DFT results

Ag2MgInS4 (#82) was studied in r2SCAN meta-GGA, where its PDOS(E_F) of silver 4d orbitals per eV per atom of Ag equals 0.90, its PDOS(E_F) of indium 5s orbitals per eV per atom of In equals 0.009, its PDOS(E_F) of indium 5p orbitals per eV per atom of In equals 0.051 and its PDOS(E_F) of sulfur 3p orbitals per eV per atom of S equals 1.18.
La3Pd2Zn4 (#12) was studied in r2SCAN meta-GGA, where its PDOS(E_F) of lanthanum 5d orbitals per eV per atom of La equals 1.11, its PDOS(E_F) of lanthanum 4f orbitals per eV per atom of La equals 0.14, its PDOS(E_F) of palladium 4d orbitals per eV per atom of Pd equals 0.14 and its PDOS(E_F) of zinc 3d orbitals per eV per atom of Zn equals 0.008.